DFT results

DFT-r2SCAN gives orthorhombic La$_{4}$Cu$_{5}$As$_{8}$ (space group Amm2, orthorhombic) a La 5d PDOS per atom integrated over occupied states of 2.1, a La 4f PDOS per atom integrated over occupied states of 0.2, a centroid of the occupied La 4f PDOS (E$_{F}$ = 0) of -1.83 eV, a Cu 3d PDOS per atom integrated over occupied states of 9.7, a centroid of the occupied Cu 3d PDOS (E$_{F}$ = 0) of -3.06 eV and an As 4s PDOS per atom integrated over occupied states of 1.6.

r²SCAN+rVV10 predicts that C22H16F6N4O8S2U (space group P-1) has a U 5f PDOS per atom integrated over occupied states of 2.7, a band center ε_5f − E$_{VBM}$ of occupied U states of -2.11 eV, a C 2p PDOS per atom integrated over occupied states of 2.7, a band center ε_2p − E$_{VBM}$ of occupied C states of -4.99 eV, an O 2p PDOS per atom integrated over occupied states of 4.7 and a band center ε_2p − E$_{VBM}$ of occupied O states of -3.22 eV.

DFT-r2SCAN predicts that cubic CoRuGaAl (space group F$\bar{4}$3m, cubic) has a Co 3d PDOS per atom integrated over occupied states of 8.0, a centroid of the occupied Co 3d PDOS (E$_{F}$ = 0) of -1.58 eV, a Ru 4d PDOS per atom integrated over occupied states of 7.7, a centroid of the occupied Ru 4d PDOS (E$_{F}$ = 0) of -2.40 eV, a Ga 4s PDOS per atom integrated over occupied states of 1.0 and a centroid of the occupied Ga 4s PDOS (E$_{F}$ = 0) of -7.75 eV.

DFT-r2SCAN predicts that RuAgSn4 (space group I4/mcm) has a Ru 4d PDOS per atom integrated over occupied states of 7.6, a centroid of the occupied Ru 4d PDOS (E$_{F}$ = 0) of -2.16 eV, an Ag 4d PDOS per atom integrated over occupied states of 9.8, a centroid of the occupied Ag 4d PDOS (E$_{F}$ = 0) of -5.20 eV, a Sn 5s PDOS per atom integrated over occupied states of 1.5 and a centroid of the occupied Sn 5s PDOS (E$_{F}$ = 0) of -7.22 eV.

r²SCAN+rVV10 predicts that monoclinic K$_{3}$YU$_{2}$Se$_{6}$ (space group C2/m, monoclinic) has a Se 4p PDOS per atom integrated over occupied states of 4.8 and a band center ε_4p − E$_{VBM}$ of occupied Se states of -3.35 eV.

DFT-r2SCAN predicts that orthorhombic Li$_{6}$Sr$_{3}$Pb$_{5}$ (space group Immm, orthorhombic) has a Pb 6s PDOS per atom integrated over occupied states of 1.7, a centroid of the occupied Pb 6s PDOS (E$_{F}$ = 0) of -8.39 eV, a Pb 6p PDOS per atom integrated over occupied states of 3.6 and a centroid of the occupied Pb 6p PDOS (E$_{F}$ = 0) of -1.54 eV.

DFT-r2SCAN predicts that tetragonal Pd$_{5}$PbP (space group P4/mmm, tetragonal) has a Pd 4d PDOS per atom integrated over occupied states of 9.3, a centroid of the occupied Pd 4d PDOS (E$_{F}$ = 0) of -3.39 eV, a Pb 6s PDOS per atom integrated over occupied states of 1.6, a centroid of the occupied Pb 6s PDOS (E$_{F}$ = 0) of -9.23 eV, a Pb 6p PDOS per atom integrated over occupied states of 2.5 and a centroid of the occupied Pb 6p PDOS (E$_{F}$ = 0) of -4.09 eV.

r²SCAN+rVV10 gives C22H24CuN14O6 (space group P-1) a Cu 3d PDOS per atom integrated over occupied states of 9.3, a band center ε_3d − E$_{VBM}$ of occupied Cu states of -2.17 eV, a C 2p PDOS per atom integrated over occupied states of 2.5, a band center ε_2p − E$_{VBM}$ of occupied C states of -5.31 eV, an O 2p PDOS per atom integrated over occupied states of 4.8 and a band center ε_2p − E$_{VBM}$ of occupied O states of -3.53 eV.

r²SCAN+rVV10 predicts that monoclinic hexabromodisilane (SiBr$_{3}$) (space group C2/m, monoclinic) has a Si 3p PDOS per atom integrated over occupied states of 2.2, a Br 4p PDOS per atom integrated over occupied states of 5.3 and a band center ε_4p − E$_{VBM}$ of occupied Br states of -1.71 eV.

DFT-r2SCAN gives Ni2CrS4 (space group Imma) a Ni 3d PDOS per atom integrated over occupied states of 8.5, a centroid of the occupied Ni 3d PDOS (E$_{F}$ = 0) of -2.55 eV, a Cr 3d PDOS per atom integrated over occupied states of 4.8, a centroid of the occupied Cr 3d PDOS (E$_{F}$ = 0) of -2.54 eV, a S 3p PDOS per atom integrated over occupied states of 4.6 and a centroid of the occupied S 3p PDOS (E$_{F}$ = 0) of -3.89 eV.

DFT-r2SCAN gives cubic Laves phase TaBe$_{2}$ a Ta 5d PDOS per atom integrated over occupied states of 3.8 and a centroid of the occupied Ta 5d PDOS (E$_{F}$ = 0) of -1.70 eV.

DFT-r2SCAN gives tetragonal K$_{2}$SnCl$_{2}$F$_{4}$ (space group I4/mmm, tetragonal) a Cl 3p PDOS per atom integrated over occupied states of 5.5, a band center ε_3p − E$_{VBM}$ of occupied Cl states of -0.40 eV, a F 2p PDOS per atom integrated over occupied states of 5.7 and a band center ε_2p − E$_{VBM}$ of occupied F states of -2.00 eV.

DFT-r2SCAN predicts that orthorhombic Ba$_{4}$AgGa$_{3}$ (space group Pmm2, orthorhombic) has a Ga 4p PDOS per atom integrated over occupied states of 2.9 and a centroid of the occupied Ga 4p PDOS (E$_{F}$ = 0) of -1.51 eV.

DFT-r2SCAN gives trigonal YScAu$_{2}$Ga$_{2}$ (space group P$\bar{3}$m1, trigonal) a Ga 4s PDOS per atom integrated over occupied states of 1.3, a centroid of the occupied Ga 4s PDOS (E$_{F}$ = 0) of -6.91 eV, a Ga 4p PDOS per atom integrated over occupied states of 2.7 and a centroid of the occupied Ga 4p PDOS (E$_{F}$ = 0) of -2.86 eV.

r²SCAN+rVV10 predicts that rhombohedral Bi$_{2}$TeI (space group R$\bar{3}$m, rhombohedral) has a Bi 6s PDOS per atom integrated over occupied states of 1.9, a band center ε_6s − E$_{VBM}$ of occupied Bi states of -10.91 eV, a Bi 6p PDOS per atom integrated over occupied states of 2.8, a Te 5s PDOS per atom integrated over occupied states of 1.9, a band center ε_5s − E$_{VBM}$ of occupied Te states of -11.62 eV and a Te 5p PDOS per atom integrated over occupied states of 4.3.

DFT-r2SCAN predicts that CaCd2TeO6 (space group P21/c) has an O 2p PDOS per atom integrated over occupied states of 5.2 and a band center ε_2p − E$_{VBM}$ of occupied O states of -2.02 eV.

DFT-r2SCAN predicts that hexagonal Ca$_{2}$YMg$_{6}$ (space group P6/mmm, hexagonal) has an Y 4d PDOS per atom integrated over occupied states of 2.6 and a centroid of the occupied Y 4d PDOS (E$_{F}$ = 0) of -1.15 eV.

DFT-r2SCAN gives orthorhombic Sr$_{5}$Ga$_{9}$ (space group Cmcm, orthorhombic) a Ga 4s PDOS per atom integrated over occupied states of 1.2, a centroid of the occupied Ga 4s PDOS (E$_{F}$ = 0) of -6.28 eV, a Ga 4p PDOS per atom integrated over occupied states of 2.5 and a centroid of the occupied Ga 4p PDOS (E$_{F}$ = 0) of -2.38 eV.

r²SCAN+rVV10 predicts that orthorhombic RbKPtS$_{2}$ (space group Imm2, orthorhombic) has a S 3p PDOS per atom integrated over occupied states of 4.9 and a band center ε_3p − E$_{VBM}$ of occupied S states of -2.98 eV.

r²SCAN+rVV10 predicts that monoclinic C$_{7}$H$_{19}$Cl$_{2}$IrOP$_{2}$ (space group Pc, monoclinic) has an Ir 5d PDOS per atom integrated over occupied states of 7.6, a band center ε_5d − E$_{VBM}$ of occupied Ir states of -2.50 eV, a H 1s PDOS per atom integrated over occupied states of 0.6, a band center ε_1s − E$_{VBM}$ of occupied H states of -4.50 eV, a C 2p PDOS per atom integrated over occupied states of 3.3 and a band center ε_2p − E$_{VBM}$ of occupied C states of -4.56 eV.

r²SCAN+U gives the cesium cerium copper fluoride Cs2CeCu3F12 (space group R-3m) a Cu 3d PDOS per atom integrated over occupied states of 9.1, a band center ε_3d − E$_{VBM}$ of occupied Cu states of -2.55 eV, a F 2p PDOS per atom integrated over occupied states of 5.6 and a band center ε_2p − E$_{VBM}$ of occupied F states of -2.77 eV.

DFT-r2SCAN gives trigonal HfNbGaC (space group P$\bar{3}$m1, trigonal) a Ga 4p PDOS per atom integrated over occupied states of 2.2, a centroid of the occupied Ga 4p PDOS (E$_{F}$ = 0) of -2.55 eV, a C 2p PDOS per atom integrated over occupied states of 3.2 and a centroid of the occupied C 2p PDOS (E$_{F}$ = 0) of -4.05 eV.

DFT-r2SCAN gives monoclinic SrS$_{3}$O$_{9}$ (space group P2$_{1}$, monoclinic) a S 3p PDOS per atom integrated over occupied states of 1.6, a band center ε_3p − E$_{VBM}$ of occupied S states of -5.53 eV, an O 2p PDOS per atom integrated over occupied states of 4.8 and a band center ε_2p − E$_{VBM}$ of occupied O states of -2.84 eV.

r²SCAN+rVV10 predicts that triclinic C$_{22}$H$_{20}$CuN$_{4}$O$_{6}$ (space group P$\bar{1}$, triclinic) has a N 2p PDOS per atom integrated over occupied states of 3.3, a band center ε_2p − E$_{VBM}$ of occupied N states of -4.50 eV, a H 1s PDOS per atom integrated over occupied states of 0.6, a band center ε_1s − E$_{VBM}$ of occupied H states of -5.66 eV, a Cu 3d PDOS per atom integrated over occupied states of 9.3 and a band center ε_3d − E$_{VBM}$ of occupied Cu states of -2.41 eV.